DFT results

Ra2BiTaO6 (I4/m) was studied in HSE06, where its calculated energy band gap equals 3.81 eV.
Within DD-r²SCANH, Ca2Mg(BO3)2 (C2/m) is found to have a calculated energy band gap of 8.19 eV.
Hg3(SO4)S2 (Cm) was studied in HSE06, where its calculated energy band gap equals 2.87 eV.
Within r2SCAN, Rb2Au3Tl (Pmma) is found to have a calculated energy band gap of 0.00 eV.